First-principles data

| crystal | symmetry | case | theory | remark | result |
|---|---|---|---|---|---|
| Pb3Cd2Se5 | R-3m | +1% [11-20] uniaxial strain | HSE06 | - | calculated direct band gap 0.964 eV; energy difference ΔE with respect to the unstrained lattice 0.435 meV per atom; uniaxial stress (+ tensile, − compressive) 0.579 GPa |
| V3NbHf2N6 | P3m1 | - | MACE-MPA-0 (machine-learned potential) | - | bulk modulus B0 236 GPa |
| LaFeSn2 | Cmcm | - | r2SCAN | - | volume 25.1 Å³/atom |
| Mg4Mo3WN8 | Imm2 | -1% (001) biaxial strain | r2SCAN | - | volume 9.5 Å³/atom |
| KZnCoH6 | P312 | under an applied pressure of 10 GPa | SCAN0 | - | calculated energy band gap 3.73 eV |
| MnBiO | R-3m | - | r2SCAN | - | volume 19.0 Å³/atom |
| Zn2PN3 | Cmce | - | HSE06 | - | calculated direct band gap 3.042 eV; 50th-percentile optical transition energy 8.909 eV |
| C4H4O2 | P2_1 | under an applied pressure of 1.5 GPa | SOGGA11 | doubtful | hole effective mass (harmonic mean over directions) 3.255 m₀ |
| H-phase Ti2AlC | - | - | OFR2 | - | volume 13.7 Å³/atom |
| InGa2AlAs4 | P-42m | - | HSE06 | - | calculated energy band gap 1.36 eV |
| CsCuSe | P6_3/mmc | in the unit cell of TlCuSe | HSE06 | - | calculated direct band gap 2.160 eV |
| PtSiCSn | Pmm2 | - | MACE-MPA-0 (machine-learned potential) | without LO-TO splitting | ω_max(Γ) 605 1/cm |